Crystal  Symmetry  Case  Functional  Remark  Isotropic ¹⁷⁷Hf hyperfine coupling a [MHz]  Axial ¹⁷⁷Hf hyperfine coupling b (A∥ = a + 2b) [MHz]
monoclinic HfO<sub>2</sub>  P2<sub>1</sub>/c  carbon dopant on an oxygen site paired with a tin dopant on a hafnium site, charge -1, spin 1/2, on the O site with 4 Hf at a mean 2.20 Å, about C1 symmetry, nucleus: Hf with 6 O at 2.06 to 2.27 Å and 1 C at 2.28 Å, 2.28 Å from the atom with the most spin  PBEsol on HSE06 geometries  this charge is never the stable one; the isotropic part lacks core polarization  -9.89  -0.39